crystal & method & remark & Cu-C distance in the transition state (breaking bond) [Å] & C-H distance in the transition state (forming bond) [Å] & magnitude of the transition state's imaginary frequency (rigid slab) [cm-1] & net Bader charge on the adsorbate in the transition state [e] & zero-point correction to the forward barrier [eV] \\
\hline
reaction Cu(Cp)* + H* → Cu* + CpH* on Al/Cu-terminated θ-CuAl2(101) & rev-vdW-DF2 & the saddle is only one stage's, and another may be higher; DFT didn't follow the whole path & 2.25 & 1.49 & 748 & -1.07 & -0.06 \\